HSE06 predicts that In2S (space group Cmcm) (-4.5% biaxial strain in the (001) plane, other dimensions held) has a mean density of states in a window of roughly ±0.2 eV centred on EF of 0.174 states/eV per atom, a strain energy per atom of 46.78 meV atom⁻¹ and a direction-averaged in-plane stress σip (positive for tension) of -7.667 GPa.

r²SCAN gives stannite copper cadmium germanium selenide a Hill-averaged shear modulus GH of 25.06 GPa, an aggregate Young's modulus Y (VRH) of 66.56 GPa, an elastic tensor component C11 of 87.05 GPa, an elastic tensor component C12 of 55.82 GPa and an elastic tensor component C13 of 53.71 GPa.

SevenNet-0 (machine-learned potential) predicts that Hf2Nb3N4 (space group P-3m1) has a lowest q = 0 optical phonon frequency ν_opt (minus sign if imaginary) of 51.65 cm^-1.

PBEsol+DMFT predicts that MnCo7 (space group P4/mmm) has a largest screened d-shell local moment in the paramagnetic phase of 2.483 μB and a maximum instantaneous local moment of a d shell of 2.989 μB.